First-principles data

When Ba on Hf's site next to Nb on Hf's site in monoclinic HfO2 (P21/c) (charge -1) is calculated with r²SCAN (remark: such values missed their lab check, which had only other elements), the initial-state ΔBE(Hf 4f) vs. defect-free crystal (single atom at r = 3.7 Å from defect center) is -0.43 eV and the initial-state ΔBE(Hf 4f) vs. defect-free crystal (single atom at r = 4.4 Å from defect center) is -0.08 eV.